First-principles data

With HISS, we obtain for ZrTiSi [P4/nmm] a volume of 17.4 Å³/atom.